According to HSE06, a Si dangling bond (backed by two Si and one Ge, a centre of the Pb family) near the interface of SiO2 on Si0.75Ge0.25(001) strained to Si (0.9 Å into the Si0.75Ge0.25 from interface 1, total charge 0, reaction: Si-H + HF → Si-F + H2) (remark: one path at one site in one model; the products have a lower arrangement; not checked against measurements) has a reverse reaction barrier of 1.95 eV and a ΔE_rxn of -0.34 eV.
At the HISS level, near-interfacial oxygen vacancy in the GeO₂/Ge(001) system (0.6 Å into the amorphous GeO2 from interface 1, total charge +1, reaction: among the atoms of Ge-H-Ge, a step that breaks Ge-H and forms Ge-Ge and O-H) (remark: one path at one site in one model; a more direct path may be much lower; an end point may not be fully relaxed; may include a change elsewhere in the stack; more than one step, with one saddle converged; the path dips below its end; the products have a lower arrangement; not checked against measurements) shows a reverse reaction barrier of 1.17 eV.